Calculated properties

Q: What does r²SCAN+rVV10 give for the sodium cadmium selenide Na2CdSe2 [P3m1]?
A: The formation energy from the elements is -1.04 eV/atom.